Ba$_2$Ni$_2$Zn [#71]
functional: r²SCAN
permittivity at 633 nm (ε1): -2.4
permittivity at 633 nm (ε2): 13

Na$_2$Pd(NO$_3$)$_4$ [#14]
functional: r²SCAN+SOC
r2SCAN gap with the coupling: 2.17 eV

Ba$_3$Sr$_2$Mg [#65]
functional: r²SCAN
density: 3.09 g/cm³

Au$_4$InSnSb$_2$ [#139]
functional: r²SCAN
wavelength (dip in reflectance): 660 nm
reflectance (dip in reflectance): 77 %